Relaxed structures from a DFT study of Tc on Zr's site in ZrO2 (P21/c)

They can include metastable forms and reference structures, such as a clean host or a free molecule. Learned potentials proposed many of the starting structures, and made any amorphous part.

A periodic cell (O96TcZr47, charge +3), relaxed in HSE06:
144
Lattice="-4.2917 -10.4497 -5.2508 4.2917 -10.4497 5.2508 -11.1685 5.2249 5.2802" pbc="T T T"
Zr -3.395 -10.235 -3.726
O -4.97 -9.114 -2.752
O -4.528 -11.795 -2.492
O -4.502 -6.57 -2.506
O -2.606 -14.745 -1.855
O -7.88 -9.549 -1.871
O -2.617 -9.542 -1.859
O -2.621 -4.323 -1.843
Zr -6.089 -10.667 -1.528
Zr -6.035 -5.441 -1.516
Zr -3.807 -13.281 -1.086
Zr -3.819 -8.07 -1.103
Zr -8.932 -8.013 -1.051
O -2.151 -17.342 -0.761
O -7.28 -12.163 -0.779
O -2.117 -12.152 -0.775
O -12.4 -6.914 -0.791
O -7.262 -6.918 -0.757
O -2.12 -6.935 -0.77
O -10.51 -9.184 -0.197
O -0.224 -19.633 -0.14
O -5.344 -14.484 -0.099
O -0.207 -14.405 -0.137
O -5.403 -9.188 -0.126
O -0.238 -9.193 -0.125
O -10.529 -3.961 -0.079
O -0.225 -3.953 -0.112
O -5.386 -3.942 -0.116
O -4.955 -11.739 0.136
O -4.931 -6.488 0.129
O -10.068 -6.484 0.16
O -3.04 -13.961 0.805
O -8.198 -8.731 0.802
O -3.064 -8.748 0.79
O -13.34 -3.554 0.772
O -8.205 -3.482 0.825
O -3.043 -3.522 0.789
Zr -1.337 -18.061 1.097
Zr -6.503 -12.847 1.12
Zr -1.328 -12.837 1.101
Zr -11.648 -7.614 1.118
Zr -6.482 -7.613 1.117
Zr -1.357 -7.629 1.113
Zr -11.676 -2.401 1.131
Zr -6.489 -2.378 1.102
Zr -1.34 -2.396 1.097
Zr 0.914 -15.457 1.514
Zr -9.391 -10.235 1.534
Zr -4.251 -10.244 1.526
Zr 0.909 -10.247 1.504
Zr -4.253 -4.99 1.517
Zr 0.91 -4.998 1.53
Zr -4.218 0.217 1.469
Zr -4.216 -15.417 1.598
Zr -9.385 -4.994 1.574
O -2.544 -11.349 1.844
O -2.552 -0.889 1.823
O -7.69 -0.842 1.83
O -2.571 -16.602 1.873
O -7.696 -11.377 1.864
O -2.568 -6.153 1.879
O -12.852 -6.147 1.862
O -7.669 -6.109 1.86
O -5.875 1.609 2.261
O -5.825 -14.325 2.539
O -0.658 -14.342 2.498
O -10.94 -9.111 2.492
O -5.813 -9.101 2.523
O -0.644 -9.119 2.487
O -10.961 -3.863 2.54
O -5.797 -3.852 2.52
O -0.675 -3.891 2.515
O -0.202 -11.796 2.739
O -5.421 -16.985 2.775
O -10.521 -11.797 2.775
O -5.361 -11.785 2.773
O -10.507 -6.564 2.773
O -5.338 -6.57 2.767
O -0.224 -6.558 2.821
O -10.493 -1.308 2.777
O -5.395 -1.271 2.758
O -8.608 -14.815 3.354
O -3.485 -14.769 3.439
O -8.606 -9.553 3.424
O 1.691 -9.552 3.392
O -3.482 -9.533 3.438
O -3.486 -4.335 3.422
O -8.618 0.933 3.39
O -8.63 -4.325 3.453
Zr -6.921 -10.682 3.746
Zr -1.772 -10.667 3.716
Zr -12.084 -5.457 3.748
Zr -6.929 -5.444 3.74
Zr -1.779 -5.392 3.69
Zr -6.897 -15.843 3.832
Zr -12.079 -10.669 3.757
Zr -6.982 -0.262 3.773
Zr -12.106 -0.215 3.779
Zr 0.476 -13.281 4.142
Zr 0.502 -8.107 4.121
Zr -4.682 -8.046 4.106
Zr -9.823 -13.293 4.165
Zr -4.671 -13.257 4.185
Zr -9.814 -8.064 4.163
Zr -9.863 -2.852 4.194
Zr -4.69 -2.815 4.16
Zr -9.829 2.4 4.182
O -8.122 -12.176 4.478
O -2.972 -12.151 4.477
O 2.184 -12.161 4.462
O -8.072 -6.96 4.481
O -8.149 -1.695 4.492
O -2.862 -7.013 4.555
O -1.095 -9.169 5.103
O -6.071 -9.183 5.193
O -6.258 -3.955 5.155
O -10.943 -11.735 5.395
O -5.814 -11.738 5.408
O -0.631 -11.718 5.365
O -10.928 -6.508 5.392
O -5.722 -6.502 5.397
O -10.959 -1.28 5.427
O -5.803 -1.292 5.402
O -10.941 3.945 5.4
O -0.787 -6.643 5.577
O -9.025 -8.762 6.047
O 1.261 -8.76 6.003
O -3.889 -3.583 6.02
O -9.039 1.688 6.033
O -3.646 -8.608 6.088
O -9.068 -3.518 6.056
Zr -7.348 -7.619 6.381
Tc -2.229 -7.547 6.38
Zr -7.379 -2.379 6.391
Zr -5.195 -4.96 6.762
Zr -5.164 -10.305 6.861
O -3.28 -6.276 6.998
O -8.555 -11.367 7.13
O -8.529 -6.133 7.107
O -8.57 -0.909 7.128
O -6.679 -9.101 7.79
O -6.672 -3.881 7.762
O -6.187 -6.555 8.01
Zr -7.781 -5.464 9.01

A periodic cell (O96TcZr47, charge +2, net moment 1 μB), relaxed in HSE06:
144
Lattice="-4.2917 -10.4497 -5.2508 4.2917 -10.4497 5.2508 -11.1685 5.2249 5.2802" pbc="T T T"
Zr -3.387 -10.229 -3.731
O -4.96 -9.112 -2.754
O -4.518 -11.791 -2.497
O -4.502 -6.568 -2.502
O -7.85 -9.559 -1.854
O -2.609 -9.536 -1.859
O -2.609 -14.749 -1.85
O -2.615 -4.315 -1.848
Zr -6.085 -10.67 -1.533
Zr -6.052 -5.45 -1.516
Zr -3.806 -13.274 -1.095
Zr -3.817 -8.066 -1.102
Zr -8.964 -8.047 -1.088
O -2.141 -17.348 -0.766
O -7.271 -12.168 -0.777
O -2.111 -12.146 -0.778
O -12.405 -6.922 -0.791
O -7.275 -6.934 -0.778
O -2.122 -6.921 -0.765
O -10.522 -9.183 -0.156
O -0.221 -19.628 -0.141
O -5.348 -14.446 -0.111
O -0.212 -14.403 -0.134
O -5.394 -9.184 -0.128
O -0.229 -9.184 -0.129
O -10.53 -3.959 -0.098
O -0.226 -3.952 -0.119
O -5.384 -3.948 -0.12
O -4.945 -11.729 0.133
O -10.068 -6.486 0.128
O -4.94 -6.493 0.132
O -3.039 -13.96 0.798
O -3.053 -8.751 0.784
O -8.201 -8.743 0.79
O -13.339 -3.54 0.779
O -8.197 -3.505 0.806
O -3.045 -3.529 0.79
Zr -1.336 -18.062 1.096
Zr -6.496 -12.847 1.115
Zr -1.329 -12.832 1.102
Zr -11.645 -7.614 1.114
Zr -6.495 -7.623 1.107
Zr -1.349 -7.622 1.109
Zr -11.659 -2.39 1.126
Zr -6.486 -2.388 1.103
Zr -1.352 -2.384 1.102
Zr 0.911 -15.454 1.518
Zr -9.392 -10.233 1.536
Zr -4.248 -10.236 1.525
Zr 0.91 -10.233 1.51
Zr -4.248 -5.003 1.528
Zr 0.908 -4.994 1.526
Zr -4.261 0.247 1.491
Zr -4.22 -15.432 1.558
Zr -9.387 -4.997 1.556
O -2.559 -0.891 1.831
O -2.556 -16.591 1.857
O -7.692 -11.374 1.862
O -2.543 -11.348 1.85
O -2.569 -6.17 1.899
O -12.846 -6.137 1.859
O -7.675 -6.12 1.855
O -7.705 -0.9 1.85
O -5.903 1.484 2.368
O -5.819 -14.345 2.521
O -0.659 -14.337 2.499
O -10.945 -9.107 2.504
O -5.811 -9.11 2.518
O -0.649 -9.111 2.496
O -10.955 -3.865 2.529
O -5.795 -3.869 2.516
O -0.673 -3.888 2.512
O -5.424 -17.044 2.704
O -0.203 -11.791 2.744
O -10.518 -11.794 2.773
O -5.359 -11.796 2.766
O -10.505 -6.563 2.764
O -5.342 -6.58 2.776
O -0.214 -6.554 2.8
O -10.494 -1.311 2.771
O -5.381 -1.3 2.755
O -8.611 -14.811 3.373
O -3.494 -14.786 3.427
O -8.605 -9.548 3.425
O -3.476 -9.526 3.434
O 1.685 -9.544 3.399
O -8.624 -4.322 3.438
O -3.481 -4.34 3.429
O -8.637 0.908 3.418
Zr -6.914 -10.679 3.742
Zr -1.771 -10.663 3.727
Zr -12.076 -5.448 3.745
Zr -6.926 -5.45 3.739
Zr -1.765 -5.41 3.718
Zr -6.953 -0.234 3.747
Zr -6.903 -15.865 3.795
Zr -12.078 -10.668 3.755
Zr -12.091 -0.215 3.766
Zr 0.474 -13.284 4.145
Zr -4.674 -8.051 4.139
Zr 0.488 -8.086 4.142
Zr -9.819 -13.29 4.164
Zr -4.67 -13.272 4.174
Zr -9.818 -8.063 4.164
Zr -9.841 -2.838 4.181
Zr -4.683 -2.823 4.158
Zr -9.834 2.399 4.179
O -8.118 -12.169 4.477
O -2.973 -12.154 4.474
O 2.18 -12.159 4.464
O -8.09 -6.952 4.482
O -8.133 -1.693 4.49
O -2.906 -6.979 4.595
O -1.099 -9.15 5.125
O -6.248 -3.957 5.149
O -6.1 -9.178 5.181
O -10.94 -11.73 5.395
O -5.801 -11.727 5.402
O -0.64 -11.706 5.369
O -10.929 -6.5 5.393
O -5.751 -6.498 5.4
O -10.954 -1.275 5.418
O -5.79 -1.283 5.395
O -10.946 3.951 5.4
O -0.755 -6.581 5.492
O -9.032 -8.759 6.047
O 1.26 -8.753 6.018
O -3.888 -3.573 6.03
O -9.049 1.706 6.047
O -3.679 -8.68 6.11
O -9.061 -3.515 6.054
Zr -7.353 -7.615 6.381
Tc -2.234 -7.539 6.372
Zr -7.37 -2.373 6.379
Zr -5.116 -10.27 6.839
Zr -5.175 -4.973 6.764
O -3.298 -6.238 7.037
O -8.558 -11.366 7.127
O -8.538 -6.129 7.112
O -8.564 -0.902 7.123
O -6.671 -9.099 7.778
O -6.665 -3.881 7.759
O -6.197 -6.555 8.015
Zr -7.787 -5.456 9.009

A periodic cell (O96TcZr47, charge +1, net moment 2 μB), relaxed in HSE06:
144
Lattice="-4.2917 -10.4497 -5.2508 4.2917 -10.4497 5.2508 -11.1685 5.2249 5.2802" pbc="T T T"
Tc -3.393 -10.213 -3.694
O -4.891 -9.146 -2.789
O -4.436 -11.721 -2.538
O -4.517 -6.579 -2.493
O -2.65 -9.546 -1.964
O -2.611 -14.774 -1.833
O -7.746 -9.528 -1.836
O -2.613 -4.329 -1.838
Zr -6.063 -10.674 -1.52
Zr -6.069 -5.435 -1.514
Zr -3.8 -13.275 -1.098
Zr -8.967 -8.053 -1.085
Zr -3.821 -8.033 -1.096
O -2.083 -17.41 -0.789
O -7.26 -12.156 -0.774
O -2.105 -12.135 -0.802
O -12.4 -6.946 -0.771
O -7.264 -6.923 -0.77
O -2.106 -6.945 -0.793
O -5.373 -14.402 -0.116
O -0.226 -14.409 -0.128
O -10.548 -9.161 -0.097
O -5.376 -9.168 -0.141
O -0.236 -9.186 -0.143
O -10.533 -3.952 -0.105
O -5.369 -3.952 -0.114
O -0.213 -3.932 -0.125
O -0.172 -19.695 -0.01
O -4.926 -11.719 0.118
O -10.082 -6.491 0.146
O -4.921 -6.497 0.133
O -3.019 -8.778 0.739
O -3.039 -13.956 0.778
O -8.198 -8.747 0.797
O -13.391 -3.594 0.84
O -8.195 -3.519 0.8
O -3.03 -3.508 0.797
Zr -1.347 -18.055 1.107
Zr -6.494 -12.842 1.112
Zr -1.332 -12.837 1.105
Zr -11.659 -7.623 1.1
Zr -6.496 -7.614 1.115
Zr -1.336 -7.614 1.102
Zr -11.649 -2.402 1.142
Zr -6.489 -2.385 1.118
Zr -1.317 -2.366 1.108
Zr 0.91 -15.453 1.524
Zr -4.246 -15.445 1.528
Zr -9.398 -10.227 1.548
Zr -4.241 -10.229 1.527
Zr 0.917 -10.234 1.529
Zr -9.394 -4.997 1.535
Zr -4.237 -4.994 1.537
Zr 0.906 -4.999 1.532
Zr -4.243 0.225 1.537
O -2.538 -16.568 1.841
O -2.536 -11.36 1.848
O -12.981 -6.064 1.806
O -2.539 -6.136 1.845
O -7.697 -11.362 1.868
O -7.708 -6.139 1.864
O -7.695 -0.907 1.865
O -2.535 -0.909 1.857
O -5.81 -14.331 2.513
O -0.65 -14.33 2.505
O -10.96 -9.105 2.521
O -5.808 -9.115 2.504
O -0.641 -9.102 2.501
O -10.975 -3.889 2.52
O -5.812 -3.882 2.52
O -0.646 -3.843 2.513
O -5.803 1.342 2.521
O -5.357 -17.013 2.762
O -10.512 -11.803 2.78
O -5.358 -11.791 2.763
O -0.197 -11.791 2.759
O -10.608 -6.562 2.752
O -5.366 -6.568 2.764
O -0.202 -6.555 2.757
O -10.518 -1.352 2.772
O -5.357 -1.339 2.768
O -8.626 -14.772 3.431
O -3.473 -14.759 3.414
O -8.635 -9.556 3.441
O 1.69 -9.556 3.427
O -3.463 -9.53 3.399
O -8.643 -4.33 3.433
O -3.475 -4.32 3.422
O -8.633 0.902 3.432
Zr -6.918 -15.892 3.74
Zr -6.931 -10.682 3.747
Zr -1.768 -10.673 3.734
Zr -12.081 -5.429 3.747
Zr -6.927 -5.45 3.748
Zr -1.771 -5.447 3.74
Zr -6.924 -0.223 3.747
Zr -12.07 -10.675 3.751
Zr -12.071 -0.216 3.753
Zr -9.827 -13.301 4.188
Zr -4.676 -13.28 4.165
Zr 0.489 -13.286 4.163
Zr -9.839 -8.061 4.174
Zr -4.674 -8.061 4.16
Zr 0.479 -8.062 4.154
Zr -9.824 -2.834 4.176
Zr -4.679 -2.836 4.168
Zr -9.814 2.389 4.169
O -8.137 -12.192 4.511
O 2.229 -12.175 4.47
O -2.974 -12.146 4.486
O -8.138 -6.934 4.484
O -2.97 -6.929 4.48
O -8.124 -1.712 4.492
O -6.239 -9.184 5.135
O -1.082 -9.18 5.135
O -6.248 -3.953 5.16
O -10.941 -11.735 5.411
O -5.806 -11.727 5.401
O -0.627 -11.721 5.387
O -10.94 -6.494 5.4
O -5.798 -6.496 5.398
O -0.632 -6.496 5.384
O -10.951 -1.262 5.406
O -5.794 -1.262 5.397
O -10.885 4.028 5.448
O -3.904 -8.747 6.046
O 1.253 -8.741 6.044
O -9.065 -8.746 6.057
O -9.07 -3.51 6.07
O -3.909 -3.517 6.053
O -9.058 1.716 6.069
Zr -7.357 -7.621 6.371
Zr -2.2 -7.615 6.364
Zr -7.356 -2.389 6.381
Zr -5.106 -10.23 6.789
Zr -5.106 -5.004 6.802
O -8.564 -11.372 7.123
O -8.548 -6.132 7.123
O -3.404 -6.129 7.106
O -8.553 -0.895 7.114
O -6.673 -9.117 7.768
O -6.684 -3.885 7.817
O -6.221 -6.576 8.036
Zr -7.775 -5.453 9.01

A periodic cell (O96TcZr47, charge +1, net moment 2 μB), relaxed in HSE06:
144
Lattice="-4.2917 -10.4497 -5.2508 4.2917 -10.4497 5.2508 -11.1685 5.2249 5.2802" pbc="T T T"
Zr -3.394 -10.22 -3.733
O -4.947 -9.098 -2.759
O -4.484 -11.789 -2.54
O -4.495 -6.557 -2.492
O -2.616 -14.779 -1.838
O -7.764 -9.545 -1.829
O -2.62 -9.541 -1.847
O -2.605 -4.302 -1.847
Zr -6.063 -10.669 -1.525
Zr -6.062 -5.444 -1.512
Zr -3.812 -13.285 -1.105
Zr -8.968 -8.059 -1.087
Zr -3.812 -8.053 -1.095
O -2.11 -17.39 -0.792
O -7.259 -12.157 -0.777
O -2.098 -12.164 -0.794
O -12.421 -6.933 -0.767
O -7.264 -6.926 -0.77
O -2.103 -6.927 -0.78
O -0.283 -19.701 -0.171
O -5.374 -14.412 -0.12
O -0.217 -14.411 -0.129
O -10.537 -9.177 -0.107
O -5.37 -9.177 -0.121
O -0.228 -9.18 -0.123
O -10.541 -3.953 -0.111
O -5.362 -3.946 -0.125
O -0.227 -3.939 -0.135
O -4.92 -11.72 0.116
O -10.086 -6.493 0.142
O -4.93 -6.49 0.141
O -3.044 -13.962 0.784
O -8.199 -8.744 0.796
O -3.03 -8.739 0.792
O -13.397 -3.499 0.807
O -8.195 -3.527 0.79
O -3.031 -3.482 0.765
Zr -1.354 -18.062 1.107
Zr -6.49 -12.837 1.108
Zr -1.344 -12.839 1.1
Zr -11.648 -7.611 1.123
Zr -6.494 -7.612 1.117
Zr -1.329 -7.612 1.103
Zr -11.657 -2.388 1.113
Zr -6.493 -2.394 1.112
Zr -1.342 -2.373 1.088
Zr -4.244 -15.451 1.53
Zr 0.903 -15.457 1.523
Zr -9.397 -10.227 1.536
Zr -4.242 -10.224 1.528
Zr 0.912 -10.245 1.529
Zr -9.401 -5.001 1.542
Zr -4.237 -4.992 1.53
Zr 0.902 -4.998 1.526
Zr -4.251 0.219 1.536
O -2.535 -16.576 1.844
O -2.525 -11.344 1.843
O -12.858 -6.117 1.85
O -2.533 -6.117 1.835
O -2.542 -0.901 1.845
O -7.693 -11.353 1.854
O -7.705 -6.143 1.877
O -7.695 -0.914 1.862
O -5.811 -14.334 2.508
O -0.651 -14.321 2.505
O -10.966 -9.118 2.52
O -5.802 -9.106 2.512
O -0.56 -9.111 2.525
O -10.971 -3.882 2.518
O -5.81 -3.883 2.513
O -0.656 -3.871 2.497
O -5.811 1.34 2.515
O -5.365 -17.015 2.756
O -10.522 -11.83 2.763
O -5.356 -11.791 2.756
O -0.194 -11.785 2.757
O -10.527 -6.571 2.775
O -5.361 -6.559 2.772
O -0.208 -6.568 2.755
O -10.519 -1.344 2.772
O -5.358 -1.342 2.763
O -8.633 -14.765 3.419
O -3.474 -14.767 3.412
O -8.629 -9.537 3.431
O -3.46 -9.535 3.412
O -8.632 -4.314 3.428
O -3.471 -4.311 3.408
O -8.63 0.895 3.436
O 1.813 -9.609 3.47
Zr -6.925 -15.898 3.739
Zr -12.075 -10.675 3.744
Zr -6.931 -10.68 3.739
Zr -1.774 -10.677 3.742
Zr -12.085 -5.44 3.747
Zr -6.927 -5.444 3.749
Zr -1.77 -5.446 3.728
Zr -6.922 -0.228 3.749
Zr -12.079 -0.22 3.753
Zr 0.481 -13.271 4.135
Zr -9.852 -13.308 4.168
Zr -4.68 -13.288 4.159
Zr -9.832 -8.06 4.174
Zr -4.672 -8.06 4.162
Zr 0.491 -8.05 4.176
Zr -9.836 -2.836 4.171
Zr -4.675 -2.832 4.165
Zr -9.822 2.382 4.169
O 2.222 -12.08 4.437
O -8.138 -12.166 4.48
O -2.973 -12.155 4.477
O -8.15 -6.896 4.538
O -2.97 -6.927 4.479
O -8.13 -1.717 4.499
O -6.248 -9.176 5.143
O -1.087 -9.182 5.131
O -6.243 -3.955 5.158
O -10.996 4.022 5.286
O -10.955 -11.741 5.402
O -5.799 -11.721 5.39
O -0.635 -11.721 5.382
O -10.932 -6.488 5.419
O -5.792 -6.505 5.417
O -0.62 -6.513 5.374
O -10.943 -1.264 5.405
O -5.795 -1.271 5.393
O -3.904 -8.751 6.047
O 1.231 -8.728 6.047
O -9.063 -8.728 6.07
O -9.063 -3.539 6.078
O -3.908 -3.517 6.051
O -9.085 1.737 6.065
Zr -7.347 -7.64 6.373
Zr -2.201 -7.62 6.362
Zr -7.369 -2.398 6.374
Zr -5.1 -10.238 6.791
Zr -5.105 -4.999 6.796
O -8.556 -11.345 7.114
O -3.422 -6.146 7.112
O -8.557 -0.899 7.109
O -8.518 -6.128 7.24
O -6.652 -9.095 7.77
O -6.732 -3.953 7.815
O -6.277 -6.527 8.065
Tc -7.776 -5.461 8.971

A periodic cell (O96TcZr47, charge -1, net moment 2 μB), relaxed in HSE06:
144
Lattice="-4.2917 -10.4497 -5.2508 4.2917 -10.4497 5.2508 -11.1685 5.2249 5.2802" pbc="T T T"
Zr -3.396 -10.263 -3.743
O -4.952 -9.108 -2.739
O -4.512 -11.774 -2.457
O -4.49 -6.569 -2.498
O -2.613 -14.772 -1.836
O -2.616 -9.557 -1.834
O -7.776 -9.543 -1.821
O -2.61 -4.327 -1.841
Zr -6.07 -10.67 -1.504
Zr -6.044 -5.435 -1.519
Zr -3.819 -13.285 -1.098
Zr -8.963 -8.054 -1.083
Zr -3.812 -8.069 -1.106
O -2.107 -17.385 -0.782
O -7.271 -12.157 -0.765
O -2.106 -12.167 -0.786
O -12.395 -6.946 -0.773
O -7.253 -6.93 -0.775
O -2.107 -6.942 -0.795
O -0.234 -19.694 -0.118
O -5.382 -14.399 -0.119
O -0.221 -14.414 -0.128
O -10.52 -9.182 -0.109
O -5.383 -9.175 -0.112
O -0.233 -9.18 -0.128
O -10.532 -3.96 -0.109
O -0.225 -3.976 -0.13
O -5.364 -3.938 -0.121
O -10.073 -6.495 0.146
O -4.923 -6.483 0.13
O -4.937 -11.719 0.151
O -3.048 -13.964 0.794
O -8.196 -8.735 0.811
O -3.058 -8.733 0.796
O -13.355 -3.534 0.809
O -8.199 -3.513 0.804
O -3.03 -3.494 0.778
Zr -1.336 -18.091 1.097
Zr -6.502 -12.847 1.119
Zr -1.339 -12.842 1.107
Zr -11.646 -7.624 1.119
Zr -6.486 -7.609 1.112
Zr -1.35 -7.604 1.1
Zr -11.661 -2.396 1.114
Zr -6.485 -2.388 1.107
Zr -1.315 -2.341 1.079
Zr -4.236 -15.457 1.537
Zr 0.906 -15.455 1.523
Zr -9.399 -10.23 1.547
Zr -4.251 -10.227 1.54
Zr 0.876 -10.206 1.524
Zr -9.4 -5.004 1.544
Zr -4.24 -4.978 1.516
Zr 0.908 -4.991 1.517
Zr -4.243 0.227 1.533
O -2.528 -16.575 1.845
O -2.543 -11.354 1.844
O -2.538 -6.107 1.831
O -7.691 -0.895 1.845
O -7.692 -11.349 1.859
O -12.817 -6.126 1.869
O -7.69 -6.124 1.854
O -2.543 -0.89 1.862
O -5.803 -14.333 2.514
O -0.647 -14.326 2.497
O -10.957 -9.112 2.524
O -5.813 -9.105 2.518
O -0.698 -9.099 2.489
O -10.962 -3.883 2.522
O -5.81 -3.879 2.508
O -0.646 -3.868 2.501
O -5.812 1.348 2.511
O -0.207 -11.779 2.747
O -5.354 -17.016 2.766
O -10.515 -11.802 2.776
O -5.366 -11.795 2.774
O -10.497 -6.571 2.78
O -5.356 -6.564 2.757
O -0.216 -6.561 2.751
O -10.514 -1.344 2.772
O -5.365 -1.341 2.764
O -8.633 -14.777 3.424
O -3.471 -14.772 3.426
O -8.633 -9.554 3.442
O -3.486 -9.556 3.428
O 1.611 -9.517 3.397
O -8.63 -4.325 3.431
O -3.477 -4.312 3.413
O -8.637 0.907 3.427
Zr -6.926 -15.902 3.74
Zr -1.77 -10.669 3.735
Zr -12.079 -5.453 3.749
Zr -6.922 -5.451 3.742
Zr -1.771 -5.437 3.728
Zr -6.936 -0.209 3.738
Zr -12.077 -10.683 3.754
Zr -6.936 -10.688 3.756
Zr -12.071 -0.223 3.753
Zr -9.869 -13.339 4.183
Zr -4.676 -13.287 4.166
Zr 0.548 -13.238 4.156
Zr -9.824 -8.06 4.18
Zr -4.681 -8.059 4.161
Zr 0.471 -8.057 4.152
Zr -9.832 -2.836 4.171
Zr -4.682 -2.834 4.169
Zr -9.865 2.432 4.184
O -8.137 -12.178 4.482
O -2.971 -12.16 4.473
O 2.225 -12.109 4.46
O -8.117 -6.939 4.49
O -2.967 -6.936 4.459
O -8.128 -1.708 4.475
O -1.103 -9.175 5.132
O -6.243 -3.961 5.139
O -6.245 -9.183 5.151
O -10.945 -11.739 5.405
O -5.797 -11.724 5.397
O -0.638 -11.708 5.384
O -10.945 -6.496 5.406
O -5.785 -6.501 5.382
O -0.645 -6.481 5.388
O -10.943 -1.278 5.403
O -5.796 -1.268 5.396
O -10.804 3.822 5.542
O -9.064 -8.73 6.075
O -3.913 -8.73 6.051
O 1.225 -8.721 6.053
O -9.068 -3.516 6.051
O -3.915 -3.514 6.055
O -9.024 1.672 6.055
Zr -7.339 -7.618 6.391
Zr -2.202 -7.611 6.36
Zr -7.364 -2.381 6.371
Zr -5.107 -10.222 6.803
Zr -5.128 -5.02 6.808
O -8.554 -11.353 7.108
O -8.551 -6.112 7.091
O -3.388 -6.115 7.093
O -8.562 -0.911 7.121
O -6.683 -9.11 7.779
O -6.704 -3.868 7.754
O -6.17 -6.567 7.997
Tc -7.845 -5.359 8.802

A periodic cell (O96TcZr47, charge -2, net moment 1 μB), relaxed in HSE06:
144
Lattice="-4.2917 -10.4497 -5.2508 4.2917 -10.4497 5.2508 -11.1685 5.2249 5.2802" pbc="T T T"
Zr -3.402 -10.252 -3.74
O -4.96 -9.112 -2.713
O -4.517 -11.769 -2.455
O -4.492 -6.58 -2.499
O -2.619 -14.762 -1.835
O -2.614 -9.552 -1.833
O -7.785 -9.55 -1.811
O -2.627 -4.36 -1.832
Zr -6.072 -10.67 -1.502
Zr -6.044 -5.436 -1.522
Zr -3.826 -13.278 -1.101
Zr -8.967 -8.052 -1.081
Zr -3.814 -8.071 -1.096
O -2.104 -17.379 -0.779
O -7.271 -12.163 -0.771
O -2.114 -12.157 -0.782
O -2.102 -6.955 -0.79
O -12.389 -6.946 -0.773
O -7.249 -6.937 -0.78
O -0.217 -19.614 -0.053
O -5.385 -14.395 -0.122
O -0.233 -14.403 -0.128
O -10.521 -9.182 -0.106
O -5.387 -9.178 -0.101
O -0.223 -9.182 -0.118
O -10.523 -3.961 -0.108
O -0.229 -3.977 -0.127
O -5.379 -3.949 -0.112
O -10.069 -6.495 0.15
O -4.92 -6.49 0.128
O -4.943 -11.718 0.154
O -3.053 -13.956 0.796
O -8.2 -8.727 0.817
O -3.06 -8.737 0.804
O -13.321 -3.557 0.806
O -8.203 -3.502 0.815
O -3.044 -3.503 0.797
Zr -1.322 -18.098 1.096
Zr -6.511 -12.852 1.117
Zr -1.337 -12.838 1.106
Zr -11.652 -7.616 1.119
Zr -6.488 -7.61 1.112
Zr -1.342 -7.614 1.107
Zr -11.658 -2.398 1.116
Zr -6.482 -2.389 1.109
Zr -1.33 -2.329 1.055
Zr -4.233 -15.455 1.537
Zr 0.906 -15.456 1.523
Zr -4.256 -10.231 1.548
Zr -9.4 -5.003 1.547
Zr -4.243 -4.985 1.52
Zr 0.903 -4.983 1.518
Zr -4.246 0.233 1.533
Zr -9.405 -10.227 1.553
Zr 0.919 -10.218 1.553
O -2.526 -16.56 1.844
O -2.549 -11.355 1.848
O -7.682 -6.111 1.842
O -2.536 -6.113 1.831
O -7.689 -0.887 1.841
O -7.691 -11.345 1.855
O -12.818 -6.127 1.877
O -2.548 -0.881 1.857
O -5.797 -14.328 2.514
O -0.653 -14.331 2.493
O -10.959 -9.095 2.527
O -5.816 -9.103 2.522
O -0.708 -9.103 2.498
O -10.959 -3.882 2.529
O -5.811 -3.881 2.513
O -0.653 -3.865 2.499
O -5.816 1.353 2.515
O -0.212 -11.784 2.748
O -5.347 -17.016 2.77
O -10.512 -11.762 2.783
O -5.369 -11.793 2.778
O -10.494 -6.562 2.782
O -5.354 -6.568 2.75
O -0.212 -6.563 2.752
O -10.51 -1.346 2.776
O -5.368 -1.341 2.765
O -8.619 -14.774 3.427
O -3.473 -14.774 3.436
O -8.636 -9.557 3.44
O -3.491 -9.562 3.436
O 1.613 -9.519 3.417
O -8.633 -4.332 3.441
O -3.483 -4.325 3.421
O -8.642 0.909 3.429
Zr -6.929 -15.898 3.736
Zr -1.765 -10.666 3.735
Zr -6.921 -5.455 3.744
Zr -1.768 -5.438 3.727
Zr -6.939 -0.206 3.736
Zr -12.079 -10.675 3.76
Zr -6.941 -10.69 3.76
Zr -12.075 -5.451 3.756
Zr -12.073 -0.227 3.756
Zr -9.88 -13.344 4.19
Zr -4.674 -13.283 4.169
Zr 0.552 -13.243 4.161
Zr -9.826 -8.057 4.18
Zr -4.684 -8.057 4.165
Zr 0.482 -8.069 4.151
Zr -9.83 -2.837 4.18
Zr -4.684 -2.842 4.175
Zr -9.878 2.443 4.181
O 2.216 -12.182 4.445
O -8.135 -12.175 4.486
O -2.967 -12.163 4.474
O -8.104 -6.967 4.455
O -2.964 -6.944 4.453
O -8.126 -1.704 4.47
O -1.103 -9.176 5.138
O -6.252 -3.961 5.138
O -6.24 -9.192 5.151
O -10.94 -11.717 5.407
O -5.793 -11.726 5.401
O -0.639 -11.708 5.387
O -10.949 -6.499 5.403
O -5.789 -6.495 5.361
O -0.65 -6.471 5.39
O -10.942 -1.277 5.407
O -5.793 -1.265 5.396
O -10.793 3.827 5.547
O -9.063 -8.752 6.064
O -3.918 -8.721 6.057
O 1.217 -8.706 6.073
O -9.059 -3.5 6.061
O -3.917 -3.512 6.051
O -9.023 1.673 6.056
Zr -7.342 -7.615 6.393
Zr -2.205 -7.6 6.361
Zr -7.356 -2.367 6.378
Zr -5.111 -10.218 6.808
Zr -5.157 -5.02 6.829
O -8.564 -6.147 7.013
O -8.556 -11.366 7.113
O -3.367 -6.092 7.081
O -8.562 -0.899 7.124
O -6.7 -9.125 7.784
O -6.657 -3.794 7.751
O -6.069 -6.611 7.948
Tc -7.782 -5.379 8.768
